Simulation summary

We ran PBEsol on perovskite SrTiO3 with 4 Ba for Sr in 8 formula units (one quasi-random cell, (110) film at 0% biaxial strain, space group Cc) (remark: not checked against measurements; for one orientation of the dopants) and found that its lowest optical phonon frequency ω(Γ) for the 40-atom cell with no LO-TO correction is 91 1/cm and its maximum zone-center optical frequency ω_max for the 40-atom cell excluding LO-TO splitting is 798 1/cm.
We ran PBEsol on the perovskite polymorph of PbTiO3 (Pm phase under (110) epitaxial strain of -2%) (remark: not checked against measurements) and found that its lowest optical phonon frequency ω(Γ) for the 20-atom cell with no LO-TO correction is 56 1/cm and its maximum zone-center optical frequency ω_max for the 20-atom cell excluding LO-TO splitting is 809 1/cm.
When perovskite CaTiO3 with 2 K on the Ca site and 2 Ta on the Ti site in 8 formula units (one quasi-random supercell, relaxed to zero stress, SG Cc) is calculated with PBEsol (remark: not checked against measurements), the lowest optical phonon frequency ω(Γ) for the 40-atom cell with no LO-TO correction is 79 1/cm and the maximum zone-center optical frequency ω_max for the 40-atom cell excluding LO-TO splitting is 871 1/cm.